Computed values

PBEsol gives the Al monomer on monolayer WSe2 (remark: the same calculation in r2SCAN+rVV10 missed its lab check on metal adatoms; the program warned about an electronic state) an adsorption energy relative to the free atom (negative = bound) of -1.244 eV. HSE06+D3(BJ)//r2SCAN+rVV10 gives a single Pt adatom on monolayer h-BN under 3% of biaxial tension (remark: the same calculation in r2SCAN+rVV10 missed its lab check on metal adatoms) an adsorption energy relative to the free atom (negative = bound) of -1.690 eV. PBEsol gives a Na monomer on Ta(110) (remark: the same calculation in r2SCAN+rVV10 missed its lab check on metal adatoms) an adsorption energy relative to the free atom (negative = bound) of -2.282 eV. PBEsol predicts that a B monomer on Pt(100) (remark: not checked against measurements) has an adsorption energy relative to the free atom (negative = bound) of -8.529 eV. PBEsol predicts that a single adatom of Ru on Cu(100) with one quarter of its top-layer sites taken by W (remark: the same calculation in r2SCAN+rVV10 missed its lab check on metal adatoms; a lower site may have been missed; the adatom is metastable, as it's lower once it enters or rearranges the surface; the adatom is partly embedded, or the surface buckles under it; the added element's arrangement is assumed) has an adsorption energy relative to the free atom (negative = bound) of -7.561 eV. PBEsol predicts that a single Au adatom on Au(111) at +3% biaxial strain (remark: the same calculation in r2SCAN+rVV10 missed its lab check on metal adatoms) has an adsorption energy relative to the free atom (negative = bound) of -3.073 eV. RPBE gives a Sb monomer on Ru(10-10) (remark: not checked against measurements; the program warned about an electronic state; the slab's magnetism may be an artefact) an adsorption energy relative to the free atom (negative = bound) of -4.458 eV. PBEsol gives a Zr monomer on Rh(110) (remark: the same calculation in r2SCAN+rVV10 missed its lab check on metal adatoms; the adatom is metastable, as it's lower once it enters or rearranges the surface) an adsorption energy relative to the free atom (negative = bound) of -8.727 eV. RPBE gives a single adatom of W on Mo(110) with one quarter of its top-layer sites taken by Cu (remark: the same calculation in r2SCAN+rVV10 missed its lab check on metal adatoms; the added element's arrangement is assumed) an adsorption energy relative to the free atom (negative = bound) of -5.958 eV. PBEsol gives a single silver adatom on iridium (111) subjected to 3% in-plane biaxial compression (remark: the same calculation in r2SCAN+rVV10 missed its lab check on metal adatoms) an adsorption energy relative to the free atom (negative = bound) of -2.762 eV. RPBE predicts that a single cobalt adatom on silver (111) subjected to 3% in-plane biaxial compression (remark: the same calculation in r2SCAN+rVV10 missed its lab check on metal adatoms) has an adsorption energy relative to the free atom (negative = bound) of -1.760 eV. RPBE gives a Hf monomer on Re(0001) (remark: the same calculation in r2SCAN+rVV10 missed its lab check on metal adatoms) an adsorption energy relative to the free atom (negative = bound) of -5.960 eV.